{"formula": "wurtzite AlN", "sg": "P63mc", "case": "As on N's site, neutral, 1e20 defects/cm³, averaged over directions", "xc": "PBEsol (partly with r2SCAN force constants) + T-matrix and Boltzmann transport", "remark": "the same calculation in r2SCAN missed its lab check", "200 K lattice thermal conductivity [W/(m·K)]": 165, "400 K lattice thermal conductivity [W/(m·K)]": 95.8, "600 K lattice thermal conductivity [W/(m·K)]": 69.5}
{"formula": "3C-carborundum", "case": "Ca substituting for Si (CaSi), q = -1, 1 unpaired spin, defect density 1e20 cm⁻³, without phonon-carrier scattering", "xc": "PBEsol (partly with r2SCAN force constants) + T-matrix and Boltzmann transport", "remark": "the same calculation in r2SCAN missed its lab check on dopants that give free carriers; the defect's scattering is probably a little low; leaves out scattering by the defect's spin or reorientation; may not be converged in the phonon mesh; from a small supercell, whose images affect the defect strongly; sensitive to a small gap between the defect's levels", "200 K lattice thermal conductivity [W/(m·K)]": 219, "400 K lattice thermal conductivity [W/(m·K)]": 142, "600 K lattice thermal conductivity [W/(m·K)]": 105}
{"formula": "IGZO (ZnInGaO4)", "sg": "No. 160", "case": "Fe substituting for Zn (FeZn), orientationally averaged, ordered configuration, 1×10²⁰ cm⁻³ defects in the +2 charge state with 4 unpaired electrons each, without scattering by free carriers", "xc": "r2SCAN + T-matrix and Boltzmann transport", "remark": "this method missed its lab check on dopants that give free carriers; the defect's scattering is probably a little low; leaves out scattering by the defect's spin or reorientation; the real, disordered material conducts heat much less well", "200 K lattice thermal conductivity [W/(m·K)]": 33.8, "400 K lattice thermal conductivity [W/(m·K)]": 15.2, "600 K lattice thermal conductivity [W/(m·K)]": 9.92}